crystal; space group; functional; result
CrCoSi2; P21; HSE06; computed spin-resolved band gap (one channel) 1.59 eV
ordered YIn1.5Al1.5; No. 47; r2SCAN; "absorption cross section per unit volume of a small sphere in water from 400 to 700 nm 10 μm²/μm³; absorption cross section per unit volume of a small sphere in water from 700 to 1350 nm 4.1 μm²/μm³"
Na2PdSe2 (sodium palladium selenide); No. 71; r2SCAN; "nearest-neighbour bond length d(Pd–Se) 2.48 Å; nearest-neighbour bond length d(Na–Se) 3.06 Å"
intermetallic LaPdAuSn; No. 186; r2SCAN; volume 23.0 Å3/atom
TlHg2InCl4 (thallium mercury indium chloride); No. 1; r²SCAN+rVV10; "avg. Bader charge (Tl) 0.72 e; avg. Bader charge (Hg) 0.05 e; avg. Bader charge (In) 1.66 e; avg. Bader charge (Cl) -0.62 e"
ZnNi2WO6; R3; r²SCAN+U; "nearest-neighbour bond length d(W–O) 1.84 Å; nearest-neighbour bond length d(Zn–O) 1.95 Å; nearest-neighbour bond length d(Ni–O) 2.02 Å"
intermetallic Y4Ir2Ga; No. 166; r2SCAN; ΔHf -0.77 eV per atom
intermetallic Sc5Ir4In; No. 123; r2SCAN; "avg. Bader charge (Sc) 1.59 e; avg. Bader charge (Ir) -1.74 e; avg. Bader charge (In) -1.00 e"
Sr2FeGeN; No. 11; r2SCAN; "nearest-neighbour bond length d(Fe–N) 1.75 Å; nearest-neighbour bond length d(Fe–Ge) 2.37 Å; nearest-neighbour bond length d(Sr–N) 2.57 Å"
InPSe2S2; No. 1; r²SCAN + spin-orbit coupling; "spin splitting of the valence band 7 meV; valence-band linear Rashba/Dresselhaus spin-splitting coefficient 0.11 eV Å; magnitude of the conduction-band spin splitting 0.00 meV; conduction-band spin-splitting coefficient α 0.08 eV Å"
intermetallic TiRu3Be8; No. 156; r2SCAN; mean interband ε″ (800–2500 nm) 38
C17H9F4N; No. 2; r²SCAN+rVV10; "per-atom electron population of the occupied C(2p) states 2.6; centre of gravity of the occupied C 2p states with respect to the top of the valence band -4.87 eV; per-atom electron population of the occupied H(1s) states 0.7; centre of gravity of the occupied H 1s states with respect to the top of the valence band -5.65 eV; per-atom electron population of the occupied N(2p) states 3.6; centre of gravity of the occupied N 2p states with respect to the top of the valence band -4.40 eV"